Simulation summary

r2SCAN predicts that TaNiAu2 in P4mm has a lightness (L*) of 82, an a* coordinate in CIELAB color space of 2, a b* of 15 and a chroma (C*ab) of 16.
r²SCAN+rVV10 gives PO2F in P2_12_12_1, no. 19 a convex hull distance ΔE_hull of 15 meV atom⁻¹, a cohesive energy (E_coh) of 4.89 eV atom⁻¹ and a mass per unit volume of 2.80 g cm⁻³.